formula  case  method  remark  E_vac − E_CBM [eV]
Hf2ZrSe6  sheet  DFT-PBEsol  -  5.10
As2Te3  atomically thin sheet  revPBE+D3  -  4.16
MoSTe  atomically thin sheet  SCAN  doubtful  3.37
SnSO4  sheet  PW91  -  3.34
InGaTe2  atomically thin sheet  DFT-PBEsol  doubtful  3.95
ZnO  sheet  DFT (LDA)  -  3.57
CrPCl  atomically thin sheet, +3% uniaxial strain in its plane, at right angles to a shortest lattice vector, other dimensions held  WC  doubtful  5.38
GaTe  atomically thin sheet  rSCAN  -  3.75